First-principles data

1. Y2SiO5(001) (X2 oxyorthosilicate structure) with an Au(001) overlayer: r2SCAN+rVV10 separation between the metal and substrate slabs 2.25 Å
2. HfO2(210) (polar orthorhombic hafnia structure) with a TiN(001) overlayer: r2SCAN+rVV10 separation between the metal and substrate slabs 1.97 Å
3. TiO2(001) (anatase structure) with a TiN(001) overlayer: r2SCAN+rVV10 separation between the metal and substrate slabs 1.86 Å
4. La(001) on Pd2Si(0001) (Fe2P structure): r2SCAN+rVV10 separation between the metal and substrate slabs 1.36 Å
5. LaInO3(010) (orthorhombic perovskite structure) with an Ag(111) overlayer: r2SCAN+rVV10 separation between the metal and substrate slabs 1.94 Å
6. BaWO4(101) (scheelite structure) with a Cu(111) overlayer: r2SCAN+rVV10 separation between the metal and substrate slabs 2.46 Å
7. Mo2C(101) (ζ-Fe2N structure) with a Ba(110) overlayer: r2SCAN+rVV10 separation between the metal and substrate slabs 2.24 Å
8. TiO2(101) (rutile structure) with a CuZn(110) overlayer: r2SCAN+rVV10 separation between the metal and substrate slabs 1.78 Å
9. AlF3(10−10) (rhombohedral trifluoride structure) with a Ni(111) overlayer: r2SCAN+rVV10 separation between the metal and substrate slabs 2.32 Å
10. Os(0001) on LiNbO3(11−20) (lithium niobate structure): r2SCAN+rVV10 separation between the metal and substrate slabs 1.63 Å
11. MoO2(010) (tugarinovite structure) with a TiN(001) overlayer: r2SCAN+rVV10 separation between the metal and substrate slabs 1.99 Å
12. TiSi2(001) (C54 structure) with a Pt(001) overlayer: r2SCAN+rVV10 separation between the metal and substrate slabs 1.60 Å
13. ZrO2(210) (polar orthorhombic hafnia structure) with a K(110) overlayer: r2SCAN+rVV10 separation between the metal and substrate slabs 1.63 Å
14. SrMoO4(001) (scheelite structure) with a Ni(001) overlayer: r2SCAN+rVV10 separation between the metal and substrate slabs 1.58 Å
15. N-ended Ta2N(11−21) (ε-Fe2N structure) with a Be(0001) overlayer: r2SCAN+rVV10 separation between the metal and substrate slabs 1.05 Å
16. Pd-ended PdCoO2(0001) (delafossite structure) with a Sb(0001) overlayer: r2SCAN+rVV10 separation between the metal and substrate slabs 2.00 Å
17. In(101) on YPO4(100) (zircon structure): r2SCAN+rVV10 separation between the metal and substrate slabs 2.42 Å